DFT results

TiTe3 (titanium tritelluride) [P21/m], (10-2) surface plane | r2SCAN+rVV10 | E_vac − E_F 4.60 eV
Ti2TaGe2 (211) surface [P4/mbm] | r2SCAN | E_vac − E_F 4.23 eV
Sc2Zn (021) surface [Cmcm] | r2SCAN | E_vac − E_F 3.17 eV
TiCr2Ni9 [I4/mmm], (116) surface | r2SCAN | E_vac − E_F 4.81 eV
Nb4AlC2 (10-10) surface [P63/mmc] | PBEsol | E_vac − E_F 4.27 eV
Mn2Pd7Sn3 (101) surface [I4/mmm] | r2SCAN | E_vac − E_F 4.48 eV
MnGa4 (110) surface [Pnnm] | r2SCAN | E_vac − E_F 4.29 eV
W2CoB2 (011) surface [Immm], ISPIN = 1 | r2SCAN | E_vac − E_F 4.53 eV